Simulation summary

| Crystal | Case | Method | Specific surface energy [J/m^2] |
|---|---|---|---|
| Fe2P-type Pd2Ge | (30-32) slab | GGA-PBEsol | 1.46 |